Computed values

compound & symmetry & case & method & remark & result \\
\hline
GaAl$_5$As$_3$Sb$_3$ & Pm & neutral antimony on the gallium site, 48-atom supercell, referenced to the pure elements & AM05 & doubtful: it includes the strain energy of another functional's geometry & formation energy 1.76 eV \\
Cs$_5$CuAs$_2$ & R$\bar{3}$m & - & PBEsol & - & volume 37.0 Å³ per atom \\
Pb8S5Se3 & P-1 & neutral H interstitial, 32-atom cell, from the pure elements & r2SCAN & doubtful & formation energy 1.24 eV \\
Ti$_8$PbSi$_3$N$_4$ & R$\bar{3}$m & - & HISS & - & calculated band gap 0.00 eV \\
Zr$_2$NiGe$_2$ & C2/m & - & PET-OMat-S (machine-learned potential) & without LO-TO splitting & highest zone-center phonon 297 cm⁻¹ \\
HfPdZn4 & P6/mmm & Li substituting for Zn, 1 in 24 & PBEsol & - & substitution energy 0.23 eV \\
YCu2Zn & Pnma & (100) surface, 6.8 Å film & LDA & - & work function 4.05 eV \\
Mg$_4$NiRhCo$_2$Sb$_4$ & I222 & - & MACE-MPA-0 (machine-learned potential) & - & formation energy -0.33 eV per atom \\
KNa$_2$P(110) slab & Fm$\bar{3}$m & film thickness 5.1 Å & HSE06 & - & mean distance to the nearest neighbour 2.923 Å; distance between the film's outermost nuclei 3.715 Å; shortest distance between two atoms 2.821 Å \\
RbPbAs & P63mc & Sb substituting for Pb, 1 in 8 & PBEsol+D3(BJ) & - & calculated gap between filled and empty levels 0.000 eV \\
K$_2$CdGeSe$_4$ & - & (100) slab, thickness ≈ 8 Å, indices referred to the ordered cell, Te substituted for the outermost Se & HSE06 & - & electron affinity 3.42 eV \\
Hf$_4$IrAu(110) slab & P4/mmm & film thickness 4.6 Å & HSE06 & doubtful: it includes the strain energy of another functional's geometry & surface energy 1.91 J/m² \\
MgRh$_2$Ni & I$\bar{4}$m2 & - & HSE06 & - & density of states within about 0.2 eV of the Fermi level 0.504 states/eV per atom; mean Fermi velocity 3.295 10⁵ m/s \\
Cs$_3$RbNa$_2$As$_2$(11$\bar{2}$0) slab & P3m1 & film thickness 5.4 Å & r2SCAN & - & surface energy 0.19 J/m² \\
Au$_3$In$_4$Sn$_2$ & P$\bar{3}$m1 & neutral tin self-interstitial, supercell of 36 atoms & HSEsol & - & density of states within about 0.4 eV of the Fermi level 0.308 states/eV per atom \\
L12 AuCu$_3$ & Pm$\bar{3}$m & silicon substitutional on gold, 1 of 8 replaced & PBEsol & - & density of states within about 0.4 eV of the Fermi level 0.300 states/eV per atom \\
BSi2As & I-42d & (110) surface, 3.6 Å film & r2SCAN & - & electron affinity 4.55 eV \\
TaRuRh$_2$ & P4/mmm & neutral hydrogen interstitial defect, 32-atom supercell, referenced to the pure elements & PBEsol & - & formation energy -0.43 eV \\
Mg2GeO4 & R-3 & neutral Mg vacancy (site 1 of 2), 42-atom cell & LDA & - & net spin moment of the cell 2 μB; largest spin moment on one atom 0.526 μB \\
Ti$_2$NbIn & P4/mmm & neutral indium on the niobium site, 32-atom supercell, referenced to the pure elements & SCAN+rVV10 & doubtful: it includes the strain energy of another functional's geometry & formation energy -0.50 eV \\
Mg$_2$Ag$_5$Cu & Pbam & zinc substitutional on magnesium, 1 of 8 replaced & MACE-MPA-0 (machine-learned potential) & - & substitution energy 0.46 eV \\
Cs$_4$RuO$_4$ & I4/m & - & r2SCAN+D3(BJ) & not the ground state & largest spin moment on one atom 1.145 μB \\
Pd3NiGe4 & Pm & neutral Pd-on-Ni antisite, 32-atom cell, from the pure elements & r2SCAN & - & formation energy -0.39 eV \\
Ta$_6$W$_5$Mo & Immm & - & HSEsol & - & density of states within about 0.4 eV of the Fermi level 0.648 states/eV per atom \\